Calculated properties

[HSE06-D3(BJ)//r2SCAN+rVV10] a-HfO2 surface covered with fluorine at 6.7 atoms/nm², reaction F* + MoO2Cl2 → MoO2FCl2* (bound by one of its O in the place of that F), 1.19 nm² surface unit cell (remark: r2SCAN+rVV10 missed its lab check on barriers; a lower path may exist; one patch of a glass that a learned potential made; the slab has a lower form): TS energy relative to separated reactants = -0.21 eV